{"formula": "Mg3Pt", "sg": "P63cm", "case": "r2SCAN structure", "xc": "LAK + Boltzmann transport with a constant mean free path", "remark": "the same calculation in r2SCAN missed its lab check; may not be converged", "apparent carrier density from the size of the mean Hall coefficient at 295 K [×10²² cm⁻³]": 16.5, "Hall mobility at 295 K per nm of mean free path [cm²/(V s)]": 0.265}
{"formula": "Co2PdTa4Se12", "sg": "C2/m", "case": "r2SCAN structure, axes b < a < c", "xc": "PBEsol + Boltzmann transport with a constant mean free path", "remark": "the same calculation in r2SCAN missed its lab check; without dispersion, so weakly bound layers or chains may lie too far apart; its Fermi surface is small, so slight doping could change this greatly; may not be converged; so anisotropic that a polycrystal's value can lie far from the mean; numerically unsure, as it hardly conducts in one direction", "apparent carrier density from the size of the mean Hall coefficient at 295 K [×10²² cm⁻³]": 0.0467}